First-principles data

Q: What does r2SCAN+rVV10 give for a top Hf atom (originally bonded to 6 F) carrying 1 H (the surface has 1 F fewer) on (100) facet of HfF₄ (1.52 nm² surface cell)?
A: The Bader charge of the Hf atom is 2.85 e, the outward displacement of the Hf atom is -0.08 Å, the length of the Hf atom's shortest bond to the surface is 2.00 Å and the number of the Hf atom's remaining bonds to the surface is 4.